{"compound": "trigonal Al2 As5 In4 P1", "space_group": "P3m1", "method": "HSE06", "effective mass of electrons [m_0]": 0.08}